Formula & System & Theory & Lowest zone-center optical phonon frequency (negative if imaginary) [cm^-1] \\
\hline
ordered InTe$_{0.5}$Se$_{0.5}$ & 2D sheet, uniaxial strain of -2% in the sheet plane, transverse to the shortest primitive vector & SevenNet-l3i5 (machine-learned potential) & 26.61 \\